DFT results

## Cu2TaAl (P4/nmm)
r²SCAN results
D_calc: 10.06 g cm⁻³
signed distance to the hull of all other phases (positive above): 110 meV atom⁻¹
atomization energy per atom: 4.97 eV atom⁻¹
electronic DOS g(E_F): 0.47 per eV per atom

## ZnCuO2 (Pnnm)
r²SCAN+U results
D_calc: 5.85 g cm⁻³
signed distance to the hull of all other phases (positive above): 82 meV atom⁻¹

## MoLi4O5 (P-1)
r²SCAN results
D_calc: 3.85 g cm⁻³
signed distance to the hull of all other phases (positive above): 11 meV atom⁻¹
atomization energy per atom: 4.90 eV atom⁻¹

## Ni4HfAs4 (C2/m)
r²SCAN+rVV10 results
D_calc: 8.09 g cm⁻³
signed distance to the hull of all other phases (positive above): 181 meV atom⁻¹
atomization energy per atom: 4.63 eV atom⁻¹
electronic DOS g(E_F): 0.56 per eV per atom

## Li8AsCl5 (P-6m2)
r²SCAN+rVV10 results
D_calc: 1.94 g cm⁻³
signed distance to the hull of all other phases (positive above): 60 meV atom⁻¹
atomization energy per atom: 3.30 eV atom⁻¹

## CoV2Hf (P4mm)
r²SCAN results
D_calc: 9.63 g cm⁻³
signed distance to the hull of all other phases (positive above): 52 meV atom⁻¹
atomization energy per atom: 5.26 eV atom⁻¹
electronic DOS g(E_F): 0.93 per eV per atom

## Ag2BiGeO5 (P21/c)
r²SCAN+rVV10 results
D_calc: 7.47 g cm⁻³
signed distance to the hull of all other phases (positive above): 94 meV atom⁻¹
atomization energy per atom: 4.03 eV atom⁻¹

## MgMo2O7 (P-1)
r²SCAN results
D_calc: 4.26 g cm⁻³
signed distance to the hull of all other phases (positive above): 72 meV atom⁻¹
atomization energy per atom: 5.54 eV atom⁻¹

## ordered Cd0.2Zn0.8Te (I-4m2)
r²SCAN results
D_calc: 5.63 g cm⁻³
signed distance to the hull of all other phases (positive above): 8 meV atom⁻¹
atomization energy per atom: 2.39 eV atom⁻¹

## AgSb3Te2 (P-3m1)
r²SCAN+rVV10 results
D_calc: 7.20 g cm⁻³
signed distance to the hull of all other phases (positive above): 48 meV atom⁻¹
atomization energy per atom: 2.79 eV atom⁻¹
electronic DOS g(E_F): 0.30 per eV per atom

## MnHf3Te4 (P-3m1)
r²SCAN+rVV10 results
D_calc: 8.23 g cm⁻³
signed distance to the hull of all other phases (positive above): 312 meV atom⁻¹
atomization energy per atom: 4.68 eV atom⁻¹
electronic DOS g(E_F): 0.40 per eV per atom

## NbWCo2 (P21/m)
r²SCAN results
D_calc: 11.93 g cm⁻³
signed distance to the hull of all other phases (positive above): 103 meV atom⁻¹
atomization energy per atom: 5.93 eV atom⁻¹
electronic DOS g(E_F): 0.94 per eV per atom

## PtHfGe (Pnma)
GGA-PBEsol results
D_calc: 14.95 g cm⁻³
signed distance to the hull of all other phases (positive above): 21 meV atom⁻¹
electronic DOS g(E_F): 0.07 per eV per atom

## ZnIn2GeN4 (Pna21)
r²SCAN results
D_calc: 6.60 g cm⁻³
signed distance to the hull of all other phases (positive above): 17 meV atom⁻¹
atomization energy per atom: 3.86 eV atom⁻¹

## MoLu2O5 (C2/m)
r²SCAN results
D_calc: 8.70 g cm⁻³
signed distance to the hull of all other phases (positive above): 50 meV atom⁻¹
atomization energy per atom: 6.74 eV atom⁻¹
electronic DOS g(E_F): 0.19 per eV per atom

## RuSb2O6 (P42/mnm)
r²SCAN results
D_calc: 6.98 g cm⁻³
signed distance to the hull of all other phases (positive above): 92 meV atom⁻¹
atomization energy per atom: 4.47 eV atom⁻¹
electronic DOS g(E_F): 0.32 per eV per atom

## CuEuO2 (R-3m)
r²SCAN results
D_calc: 6.27 g cm⁻³
signed distance to the hull of all other phases (positive above): -7 meV atom⁻¹
atomization energy per atom: 5.12 eV atom⁻¹

## rock-salt BaS
r²SCAN results
D_calc: 4.24 g cm⁻³
signed distance to the hull of all other phases (positive above): -330 meV atom⁻¹
atomization energy per atom: 4.92 eV atom⁻¹
experiment: density 4.25 g/cm³ (cubic, 298 K), cohesive energy 218 kcal/mol

## Sb2F5 (C2/c)
r²SCAN+rVV10 results
D_calc: 4.86 g cm⁻³
signed distance to the hull of all other phases (positive above): 104 meV atom⁻¹
atomization energy per atom: 3.72 eV atom⁻¹

## MnTi2Sc (C2/m)
r²SCAN results
D_calc: 4.66 g cm⁻³
signed distance to the hull of all other phases (positive above): 54 meV atom⁻¹
atomization energy per atom: 4.16 eV atom⁻¹
electronic DOS g(E_F): 0.81 per eV per atom

## LiBeP (P63mc)
r²SCAN results
D_calc: 2.16 g cm⁻³
signed distance to the hull of all other phases (positive above): 45 meV atom⁻¹
atomization energy per atom: 3.54 eV atom⁻¹
experiment: LiBeP (anti-PbFCl type, P4/nmm): density 1.98 g/cm³

## Sc2Sn3N4 (Pmm2)
r²SCAN+rVV10 results
D_calc: 4.24 g cm⁻³
signed distance to the hull of all other phases (positive above): 75 meV atom⁻¹
atomization energy per atom: 5.16 eV atom⁻¹
electronic DOS g(E_F): 0.09 per eV per atom

## NiCrVO5 (C2/c)
r²SCAN results
D_calc: 4.33 g cm⁻³
signed distance to the hull of all other phases (positive above): 45 meV atom⁻¹
atomization energy per atom: 5.53 eV atom⁻¹

## Tb9Er9CrFe2Te6 (P-62m)
r²SCAN results
D_calc: 8.89 g cm⁻³
signed distance to the hull of all other phases (positive above): 4 meV atom⁻¹
electronic DOS g(E_F): 0.67 per eV per atom